First-principles data

Calculations on S_{Se} (site 2 of 10) in a sheet of Hf₃Se₁₀TiZr (substituted fraction x = 1/20) with GGA-PBEsol (remark: doubtful: it relaxed to a cell whose proportions differ from the given one's by over 8%) yield a substitution energy of -0.4 eV.

With GGA-PBEsol, we obtain for Ta_{Hf} in FeHf₂V₃ in R-3m, no. 166 (substituted fraction x = 1/8) a density of states within about 0.4 eV of the Fermi level of 0.946 states/eV per atom.

With mBEEF, we obtain for a (110)-oriented film of BiIrTh (approx. thickness 7 Å, La instead of the outermost Th) a theoretical band gap of 0.0 eV.

With GGA-PBEsol, we obtain for a (010)-oriented surface of AlB₂GaP₄ in Cm, no. 8 (7.0 Å thin film) an ionization energy of 5.4 eV.

Calculations on a (010)-oriented surface of Br₂Li₅N in Immm, no. 71 (9.0 Å thin film) with MACE-MPA-0 (machine-learned potential) yield a surface energy of 0.3 J/m2.

With r²SCAN, we obtain for Lu substituting for Ti (8-fold site) in Ti5Sn3 in P63/mcm (1 in 20) a lattice constant a of 8.076 Å, a lattice constant c of 5.483 Å, a mean distance from the doped site to its 8 nearest neighbours of 2.893 Å and a change in volume per atom of 1.976 %.

Calculations on Hf₂Se₃TaTe₃ in Cm, no. 8 with optB88-vdW yield a density of states within about 0.4 eV of the Fermi level of 0.394 states/eV per atom.

With optPBE-vdW, we obtain for Fᵢ⁰ in Cl₃H₂ILa₂ in P3m1, no. 156 (32-site supercell) (remark: doubtful: the moment doesn't fit the electron count, so bands are partly filled on this k-mesh) a theoretical widest gap near the Fermi level of 3.025 eV and a theoretical gap between filled and empty levels of 0.000 eV.

Calculations on Fe_{Ru} in IrRu₃ in P6₃/mmc, no. 194 (substituted fraction x = 1/18) with GAM yield a density of states within about 0.4 eV of the Fermi level of 0.926 states/eV per atom, a spin polarisation near the Fermi level of 2.49 %, a net spin moment of the cell of 2.744 μB and a largest spin moment on one atom of 2.910 μB.

Calculations on an atomically thin sheet of S₄SnZr in C2/c, no. 15 (2-layer) with HSE06+D3 yield an electron affinity of 5.6 eV.

Calculations on Ag_{Cu} (site 2 of 2) in kesterite Cu₂GeTe₄Zn (substituted fraction x = 1/10) with r²SCAN yield a lattice constant a of 6.056 Å, a lattice constant c of 12.00 Å, a mean distance from the doped site to its 4 nearest neighbours of 2.756 Å and a change in volume per atom of 1.195 %.

Calculations on In₃S₂Se₂ in C2/m, no. 12 with PET-OMat-S (machine-learned potential) yield a shear modulus (Hill average) of 23.62 GPa, a Young's modulus (Hill average) of 58.66 GPa, a Poisson's ratio (Hill average) of 0.242, a longitudinal speed of sound in a polycrystal of 3.585 km/s, a transverse speed of sound in a polycrystal of 2.092 km/s and an elastic Debye temperature of 236.6 K.

With r²SCAN, we obtain for a (11-20)-oriented surface of Ba₂Rh₂Zn in R-3m, no. 166 (8.9 Å thin film) a work function of 2.4 eV.

With r²SCAN+rVV10, we obtain for S substituting for As in SrAuAs in P63/mmc (1 in 8) a substitution energy of 0.1 eV.

With r²SCAN, we obtain for a (110)-oriented surface of AuMg₂Rh in Fm-3m, no. 225 (4.5 Å thin film) a work function of 3.9 eV.

With GGA-PBEsol, we obtain for WTi2IrO8 in Cmm2 a density of states within about 0.4 eV of the Fermi level of 0.196 states/eV per atom.

With r²SCAN, we obtain for the (010) surface of CoFe2Se4 in C2/m (8.7 Å film) (remark: doubtful: it includes the strain energy of another functional's geometry) a surface energy of 0.4 J/m2.

With GGA-PBEsol, we obtain for a (11-20)-oriented surface of Ba₂Sb₂Sr in P-3m1, no. 164 (8.6 Å thin film) a surface energy of 0.5 J/m2.

With HSE, we obtain for Ga8N3As4Sb in P3m1 an energy of formation of -0.1 eV/atom.

Calculations on Au₄Nb₃Ta₂Zr in Amm2, no. 38 with r²SCAN yield a density of states within about 0.4 eV of the Fermi level of 0.652 states/eV per atom and an energy of mixing from Nb2TaAu2 and Zr2TaAu2 in the I4/mmm structure of -1.629 meV/atom.

Calculations on Co₂Ge₄Hf₃ in C2/m, no. 12 with GGA-PBEsol yield a bulk modulus of 158 GPa.

Calculations on V_{Al}⁰ (next to 1 Al, 2 As and 4 Sb) in Al₂AsSb in Cm, no. 8 (32-site supercell) with GGA-PBEsol yield a density of states within about 0.4 eV of the Fermi level of 0.349 states/eV per atom.

Calculations on the (110) surface of SrPdTe in I41md (18.8 Å film) with r²SCAN yield a surface energy of 0.6 J/m2.

With HSEsol, we obtain for a (100)-oriented surface of MgMo₂Si₂ in P4/mbm, no. 127 (6.6 Å thin film) a work function of 4.2 eV.